DFT results

[DFT (r2SCAN)] Al at the (530)[001] Σ17 symmetric tilt GB in bcc Mo, segregation site: most compressed Mo, boundary area per solute atom = 0.87 nm² (remark: this method missed its lab check): segregation energy from a substitutional site in bulk Mo (negative if bound) = -0.02 eV